First-principles data

* Ca₂Pt₃ZnSi₄ (calcium platinum zinc silicide) [P4̄m2, #115], neutral silicon vacancy (VSi) (site 3 of 3), supercell size: 40 atoms: OFR2 density of states within about 0.4 eV of the Fermi level 0.380 states/eV per atom
* intermetallic Ca₄Ag₃Bi [R3̄m, #166]: DFT-PBEsol formation energy -0.45 eV/atom
* Co₃NiP₄ (cobalt nickel phosphide) [Pm, #6], neutral phosphorus vacancy (VP) (next to 5 Co and 1 Ni), supercell size: 32 atoms: r2SCAN+rVV10 density of states within about 0.4 eV of the Fermi level 0.453 states/eV per atom
* NaIrS₂ (sodium iridium sulfide) [P3̄m1, #164]: hybrid DFT (HSE06) formation energy -0.89 eV/atom
* Sb₆S₃Se₂Te₄ [Cm, #8]: HSE06+D3 lattice constant a 21.17 Å, lattice constant b 4.078 Å, lattice constant c 10.34 Å, density 5.748 g/cm³, mean distance to the nearest neighbour 2.787 Å, β of the conventional cell 104.7 °
* chalcopyrite-type ZnSnP₂, tin-site cobalt (CoSn), 1 in every 8 substituted: DFT (r2SCAN) lattice constant a 5.616 Å, lattice constant c 11.10 Å, mean distance from the doped site to its 4 nearest neighbours 2.221 Å, change in volume per atom -3.062 %
* Zr₅NiSb₃ (zirconium nickel antimonide) [P6₃/mcm, #193]: PBEsol+DMFT largest lasting moment of a d shell in the paramagnet 0.077 μB, largest instantaneous moment of a d shell 1.065 μB
* RbGeSbBr6 [P312]: hybrid DFT (HSE06) calculated widest gap near the Fermi level 3.389 eV, calculated gap between filled and empty levels 3.389 eV
* CoPt2 [P-62m], (10-10) surface, 6.3 Å film: hybrid DFT (HSE06) (remark: doubtful: it includes the strain energy of another functional's geometry) surface energy 1.35 J/m2
* YBiO₃ (yttrium bismuth oxide) [C2/c, #15], bismuth-site zinc (ZnBi), 1 in every 8 substituted: hybrid DFT (HSE06) lattice constant a 10.32 Å, lattice constant b 6.214 Å, lattice constant c 10.58 Å, mean distance from the doped site to its 3 nearest neighbours 1.975 Å, change in volume per atom -3.149 %
* intermetallic Zr₂Pt₂GaBi [I4̄2d, #122], gallium-site zinc (ZnGa), 1 in every 4 substituted: hybrid DFT (HSE06) calculated widest gap near the Fermi level 1.107 eV, calculated gap between filled and empty levels 0.000 eV
* MoP₂ (molybdenum phosphide) [Cmc2₁, #36]: r2SCAN+rVV10 density of states within about 0.2 eV of the Fermi level 0.157 states/eV per atom
* GaBNP(112̄0) surface [P3m1, #156], 9.5 Å thick layer: DFT (LDA) (remark: doubtful: it includes the strain energy of another functional's geometry) surface energy 1.29 J/m2
* MgCdZn₄P₄ (magnesium cadmium zinc phosphide) [C2/m, #12]: SOGGA calculated band gap 0.00 eV
* W₂CoNi₂Si₄ (tungsten cobalt nickel silicide) [Imm2, #44]: LAK density of states within about 0.4 eV of the Fermi level 0.425 states/eV per atom
* V2GaC [P63/mmc], Fe substituting for V, 1 in 16: DFT (r2SCAN) lattice constant a 2.920 Å, lattice constant c 12.74 Å, mean distance from the doped site to its 3 nearest neighbours 2.024 Å, change in volume per atom -0.184 %